Calculated properties

At the Stillinger-Weber (force field) level, Hg₅Se₂Te₃ (I4̄m2) (remark: without LO-TO splitting) shows a highest zone-center phonon of 204 cm⁻¹.